trigonal Sr3Fe2RuO9(01-12) (P-3m1, No. 164), a half layer of O termination above SrRuO / DFT-r2SCAN / WF: 4.40 eV
orthorhombic Sr3Rh8B6(010) (Fmmm, No. 69), Sr3Rh2 termination above 3 B / DFT-r2SCAN / WF: 3.58 eV
SiS2 (P21/c), interstitial H, in the growth that favours it most / r2SCAN+rVV10 with HSE06 band edges / energy of defect formation with the Fermi level at the gap centre: 1.73 eV
tetragonal Mg2Ir5GaB2(210) (P4/mbm, No. 127), Mg termination above IrGa (out of Ir3Ga) and Mg / DFT-r2SCAN / WF: 4.44 eV
trigonal BaMg5As4 (P-3m1, No. 164), Mg self-interstitial / r2SCAN with HSE06 band edges (remark: further charges may be stable) / double donor level (+2/+1) above Ev: 1.32 eV / double donor level (+2/+1) below Ec: 0.06 eV / donor level (+1/0) above Ev: 1.37 eV / donor level (+1/0) below Ec: 0.02 eV
Li4Ba (P63/mmc), (10-10) surface, ending in 4 Li over Li / DFT-r2SCAN / WF: 2.82 eV
triclinic KSb2(PO4)(SO4)2(010) (P-1, No. 2), a half layer of O termination above a half layer of O and OS, from the bulk band edges / DFT-HSE06 / ionization energy: 8.44 eV
tetragonal Ag2GaBS4(101) (I-4, No. 82), S termination above B, from the bulk band edges / DFT-HSE06 / ionization energy: 6.60 eV
InAlS3 (Cmc21) / r2SCAN+rVV10 / exfoliation energy per unit area: 20.0 meV Å⁻² / exfoliation energy per atom: 46 meV per atom / monolayer ionization energy: 6.73 eV / 1L electron affinity: 4.16 eV
tetragonal PrRhIn5 (P4/mmm, No. 123), La as a dilute alloying solute / DFT-r2SCAN (remark: it replaces Pr) / solution enthalpy at the solid solubility limit: 0.00 eV / relaxation volume ΔV_rel: 3.3 Å³ per solute atom
ScMoO4 (Pbcn), (110) surface, ending in O over Mo, from the bulk band edges / r2SCAN+U / EA: 4.46 eV
kotoite-type Mg3(BO3)2, C substituting for O, at (x, y, z) = (0.25, 0.68, 0), Wyckoff 4g / r2SCAN with HSE06 band edges (remark: further charges may be stable) / number of unpaired electrons per defect of charge +4: 0.00 / number of unpaired electrons per defect of charge +2: 0.00 / number of unpaired electrons per defect of charge +1: 1 / number of unpaired electrons per defect of charge 0: 0.00 / number of unpaired electrons per defect of charge -1: 1 / number of unpaired electrons per defect of charge -2: 0.00